DFT results

| Formula | Case | Functional | Remark | Result |
|---|---|---|---|---|
| clean GaAs(111)B-2×2 | reaction PH2C(CH3)3(g) → PHC(CH3)3* + H* (dissociative adsorption) at two atoms of one trimer (bare As and bare As), 1.66 nm² cell | transition-state theory on ωB97M-V//r²SCAN+rVV10 | r2SCAN+rVV10 missed its lab check on barriers | log10 of the rate constant in s⁻¹ from the adsorbed state at 400 °C -7.9; log10 of the rate constant in s⁻¹ from the adsorbed state at 550 °C -4.1; log10 of the rate constant in s⁻¹ from the adsorbed state at 700 °C -1.4 |
| Si(100)-(2×1) fully terminated by H–Si–Si–OH dimers, all oriented the same way along the row | reaction O-H* + AlMe2(OiPr) → O-AlMe(OiPr)* + CH4 (first ligand exchange), 1.18 nm² cell | transition-state theory on HSE06-D3(BJ)//r²SCAN+rVV10 | r2SCAN+rVV10 missed its lab check on barriers | log10 of the rate constant (s⁻¹) for reaction from the adsorbed state at 100 °C 3.0; log10 of the rate constant (s⁻¹) for reaction from the adsorbed state at 200 °C 5.0; log10 of the rate constant (s⁻¹) for reaction from the adsorbed state at 300 °C 6.3; log10 of the rate constant (s⁻¹) for reaction from the adsorbed state at 400 °C 7.2 |
| AlN(0001) at θ(F) = 0.75 ML with respect to top-layer Al | ligand transfer F* + BCl3 → Cl* + BFCl2, which hands Cl to a top Al atom (originally bonded to 3 N and 3 F), 1.33 nm² cell | transition-state theory on r²SCAN+rVV10 | this method missed its lab check on barriers; a higher saddle may lie on the way; the polar slab has an unscreened field; the products lie above the transition state | log10 of the rate constant (s⁻¹) from the adsorbed state at 150 °C 7.1; log10 of the rate constant (s⁻¹) from the adsorbed state at 250 °C 8.3; log10 of the rate constant (s⁻¹) from the adsorbed state at 350 °C 9.1 |
| dried amorphous SiO2, with strained, exposed Si and 1.4 free OH per nm² | reaction O-H* + WF6 → O-WF5* + HF (first ligand exchange), 1.45 nm² cell | transition-state theory on HSE06-D3(BJ)//r²SCAN+rVV10 with a ωB97M-V cluster correction | r2SCAN+rVV10 missed its lab check on barriers; may bind too strongly, as part of the slab is held; one patch of a glass that a learned potential made | log10 of the rate constant (s⁻¹) for reaction from the adsorbed state at 100 °C 0.8; log10 of the rate constant (s⁻¹) for reaction from the adsorbed state at 200 °C 3.1; log10 of the rate constant (s⁻¹) for reaction from the adsorbed state at 300 °C 4.6; log10 of the rate constant (s⁻¹) for reaction from the adsorbed state at 400 °C 5.7 |